Ga4AlBSb6 [P3m1] / PET-MAD-S 1.6 (machine-learned potential) / elastic tensor component C44 30.66 GPa / Poisson's ratio from the Hill-averaged bulk and shear moduli 0.242 / empirical Vickers hardness estimate 5.100 GPa / polycrystalline P-wave velocity 4.308 km s⁻¹ / transverse wave speed cT in a polycrystalline solid 2.514 km s⁻¹ / Debye characteristic temperature from elastic data 276.3 K